Q: What does RPBE//rev-vdW-DF2 give for the surface step AlH(CH₃)₂(ads) → AlH(CH₃)(ads) + CH₃(ads) on Al/Rh-terminated RhAl(110) with a preadsorbed PF₃ coverage of 3.0 nm⁻² (A = 1.01 nm²) (remark: the layer rearranges into a higher form than its reference, and a lower one may exist)?
A: The activation barrier from the adsorbed reactant is 0.47 eV and the energy of the transition state relative to the gas-phase reactant is -0.61 eV.

Task: estimate the optB88-vdW//rev-vdW-DF2 result for NH₃* decomposition to NH₂* and H* on the (321) face of molybdenum carrying 1.8 acetylacetonate groups per square nanometer (1.67 nm² cell, acac: acetylacetonate) (remark: the same calculation in rev-vdW-DF2 missed its lab check on clean surfaces' barriers; the layer has a lower arrangement that the search missed).
Answer: activation barrier from the adsorbed reactant 0.71 eV and reverse activation barrier from the separately adsorbed products 1.96 eV

Q: What does RPBE//rev-vdW-DF2 give for the reaction CHCHCHCHCCH* → CHCHCCHCCH* + H* on Ir(100)?
A: The activation barrier from the adsorbed reactant is 0.75 eV.

Task: estimate the RPBE//rev-vdW-DF2 result for the reaction CH3CCH* → CH2CCH* + H* on Al-terminated NiAl(100).
Answer: activation barrier from the adsorbed reactant 1.27 eV and energy of the transition state relative to the gas-phase reactant -0.88 eV

Q: What does r²SCAN+rVV10//rev-vdW-DF2 give for cyclo[CH(SiH₂)CHCHCHCH](ads) → cyclo[CH(SiH)CHCHCHCH](ads) + H(ads) on Si-terminated HfSi(210) (axis convention b < c < a) (remark: the same calculation in rev-vdW-DF2 missed its lab check)?
A: The activation barrier from the adsorbed reactant is 0.33 eV.

Task: estimate the optB88-vdW//rev-vdW-DF2 result for the reaction Al(CH3)2ClF* → Al(CH3)ClF* + CH3* on Al/Ru-terminated RuAl(110) (remark: the same calculation in rev-vdW-DF2 missed its lab check; an adsorbate has partly split; the barrier may be too low, as DFT didn't follow the whole path).
Answer: activation barrier from the adsorbed reactant 0.18 eV

Q: What does r²SCAN+rVV10//rev-vdW-DF2 give for the reaction Si2Cl6* → 2 SiCl3* on Si-terminated CoSi2(111) precovered with 3.6 CO per nm² (1.12 nm² cell) (remark: the same calculation in rev-vdW-DF2 missed its lab check on clean surfaces' barriers; only an estimate, as no saddle converged)?
A: The activation barrier from the adsorbed reactant is 1.39 eV and the energy of the transition state relative to the gas-phase reactant is 0.75 eV.

Task: estimate the r²SCAN+rVV10//rev-vdW-DF2 result for SiH₃CH₃(ads) → CH₃(ads) + SiH₃(ads) on the Si-terminated (101̄2) surface of NbSi₂ at a N(CH₃)₂ precoverage of 3.9 nm⁻² (A = 1.53 nm²) (remark: the same calculation in rev-vdW-DF2 missed its lab check on clean surfaces' barriers; an adsorbed state may be short-lived; the surface itself rearranges; the layer rearranges into a higher form than its reference, and a lower one may exist).
Answer: activation barrier from the adsorbed reactant 1.94 eV

Task: estimate the r²SCAN+rVV10//rev-vdW-DF2 result for Al(CH₃O)(CH₃)₂* splitting into Al(CH₃)₂* and CH₃O* on the (110) facet of D0₂₃-ZrAl₃, Al-terminated (remark: the same calculation in rev-vdW-DF2 missed its lab check).
Answer: activation barrier from the adsorbed reactant 0.66 eV and energy of the transition state relative to the gas-phase reactant -1.50 eV

Q: What does rev-vdW-DF2 give for the CF₃CCHC(CF₂)O* → CF₂CCHC(CF₂)O* + F* step on a θ-CuAl₂(101) slab with mixed Al/Cu termination (remark: this method missed its lab check)?
A: The activation barrier from the adsorbed reactant is 0.23 eV.

Task: estimate the r²SCAN+rVV10//rev-vdW-DF2 result for the reaction SiH3N(CH3)2* → N(CH3)2* + SiH3* on Co/Si-terminated CoSi(100) precovered with 3.4 N(CH3)2 per nm² (1.17 nm² cell) (remark: the same calculation in rev-vdW-DF2 missed its lab check on clean surfaces' barriers; the layer rearranges into a higher form than its reference, and a lower one may exist; it may split as it lands; the barrier may be too high, as the path starts above the reactants' lowest state; the slab's lower magnetic state isn't used).
Answer: activation barrier from the adsorbed reactant 1.49 eV

Q: What does optB88-vdW//rev-vdW-DF2 give for the surface reaction H₂O(ads) → OH(ads) + H(ads) on Cp-covered Ru(101̄5) (1.8 Cp nm⁻²) (A = 1.69 nm²) (remark: the same calculation in rev-vdW-DF2 missed its lab check on clean surfaces' barriers)?
A: The activation barrier from the adsorbed reactant is 0.65 eV and the reverse activation barrier from the separately adsorbed products is 1.65 eV.

Q: What does r²SCAN+rVV10//rev-vdW-DF2 give for the reaction MoO2Cl2* → MoOCl2* + O* on Si-terminated tetragonal MoSi2(112) precovered with 5.6 I per nm² (1.24 nm² cell) (remark: the same calculation in rev-vdW-DF2 missed its lab check on clean surfaces' barriers; the surface itself rearranges; the layer rearranges into a higher form than its reference, and a lower one may exist; the search may have missed a lower arrangement of the layer)?
A: The activation barrier from the adsorbed reactant is 0.50 eV, the energy of the transition state relative to the gas-phase reactant is -1.64 eV and the energy of the transition state less that on the clean surface, both relative to the gas is 1.43 eV.

Q: What does rev-vdW-DF2 give for the surface step Al(acac)(CH₃)₂* → Al(CH₃)₂* + acac* on the platinum (111) surface (acac: acetylacetonate) (remark: this method missed its lab check; a bond is so stretched that an adsorbate may be little more than its pieces; a reactant or product has no intact minimum; further bonds break past the saddle)?
A: The activation barrier from the adsorbed reactant is 0.70 eV.

Task: estimate the rev-vdW-DF2 result for the reaction Rh(cod)(Cp)* → Rh(cyclo[CCHCHCHCH])(cod)* + H* on Rh(211) precovered with 7.9 O per nm² (1.78 nm² cell, cod: 1,5-cyclooctadiene) (remark: this method missed its lab check on clean surfaces' barriers; the surface itself rearranges; the layer rearranges into a higher form than its reference, and a lower one may exist; an adsorbate's ring lies on the surface, and has nearly left its metal).
Answer: activation barrier from the adsorbed reactant 1.12 eV

Task: estimate the r²SCAN+rVV10//rev-vdW-DF2 result for the reaction SiCl2I2* → SiClI2* + Cl* on Si-terminated Mo5Si3(110) (remark: the same calculation in rev-vdW-DF2 missed its lab check; DFT didn't follow the whole path).
Answer: activation barrier from the adsorbed reactant 0.08 eV and energy of the transition state relative to the gas-phase reactant -0.67 eV

Task: estimate the r²SCAN+rVV10//rev-vdW-DF2 result for the reaction AlH(dmap)* → Al(dmap)* + H* on Al/Cu-terminated η2-CuAl(001) (axes b < c < a) (dmap: 1-dimethylamino-2-propoxide) (remark: the same calculation in rev-vdW-DF2 missed its lab check).
Answer: activation barrier from the adsorbed reactant 0.70 eV

Q: What does r²SCAN+rVV10//rev-vdW-DF2 give for the reaction Al(C2H5)2(EtCp)* → Al(C2H5)(EtCp)* + C2H5* on Al-terminated Ni2Al3(10-11) (remark: the same calculation in rev-vdW-DF2 missed its lab check; an adsorbate's ring lies on the surface, and has nearly left its metal)?
A: The activation barrier from the adsorbed reactant is 0.83 eV.

Q: What does RPBE//rev-vdW-DF2 give for the reaction Ni(CH2CHCH2)(Cp)* → Ni(CH2CHCH2)* + (Cp)* on Si-terminated NiSi2(111) precovered with 7.8 Cl per nm² (1.15 nm² cell) (remark: the surface itself rearranges; the layer rearranges into a higher form than its reference, and a lower one may exist; DFT didn't follow the whole path)?
A: The activation barrier from the adsorbed reactant is 4.32 eV and the energy of the transition state relative to the gas-phase reactant is 4.30 eV.

Q: What does optB88-vdW//rev-vdW-DF2 give for the decomposition of chemisorbed or physisorbed HfHCl₂ to surface-bound HfCl₂ and H on Hf/N-terminated HfN(100) (remark: the same calculation in rev-vdW-DF2 missed its lab check)?
A: The activation barrier from the adsorbed reactant is 0.74 eV.

Task: estimate the r²SCAN+rVV10//rev-vdW-DF2 result for the bond scission step AlH(CH₃)₂* → Al(CH₃)₂* + H* on the Al/Sc-terminated (111) facet of Al₃Sc at an initial coverage of 8.6 Cl* per nm² (A = 1.16 nm²) (remark: the same calculation in rev-vdW-DF2 missed its lab check on clean surfaces' barriers; the saddle has no imaginary mode on a rigid slab; the layer rearranges into a higher form than its reference, and a lower one may exist).
Answer: activation barrier from the adsorbed reactant 0.05 eV

Task: estimate the RPBE//rev-vdW-DF2 result for the reaction NiCp(NO)* → Ni(Cp)* + NO* on Ni/Si-terminated NiSi(111) precovered with 1.9 (Cp) per nm² (A = 1.54 nm²).
Answer: activation barrier from the adsorbed reactant 0.29 eV and energy of the transition state relative to the gas-phase reactant -0.72 eV

Q: What does RPBE//rev-vdW-DF2 give for the reaction Ni(C2H5)Cl* → Ni(C2H4)Cl* + H* on Ni(111)?
A: The activation barrier from the adsorbed reactant is 0.78 eV.